Calculated properties

- Rb2TlPO4 in I-42m: HSE06 hybrid DFT lowest optical phonon at the zone centre (negative if imaginary) -65.03 cm⁻¹
- AsGa₂In₂P₃ in P3m1, no. 156: HSE06 hybrid DFT lowest optical phonon at the zone centre (negative if imaginary) 45.23 cm⁻¹
- vanadium digermanide in Fddd, no. 70: PET-OMAD-S (machine-learned potential) formation energy -0.26 eV/atom
- O₆Ru₂Sr in P3̄1m, no. 162, under +2.25% shear between [11̄00] and [0001]: DFT (PBEsol) energy relative to the unstrained cell 0.810 meV/atom, shear stress 0.854 GPa
- CaRu₂Si₂Y in P4mm, no. 99: DFT (PBEsol) bulk modulus 93 GPa
- FeGa₁₂Ru₃ in Amm2, no. 38, +3.6% (001) biaxial strain: HSE06 hybrid DFT calculated band gap 0.70 eV
- BaSr2MgSi2O8 in P-3m1, on the lattice of BaCa2MgSi2O8: mTASK calculated band gap 8.18 eV
- CuSr in R3̄m, no. 166, -1% [0001] uniaxial strain: DFT (PBEsol) (remark: without LO-TO splitting) highest zone-center phonon frequency 186 cm-1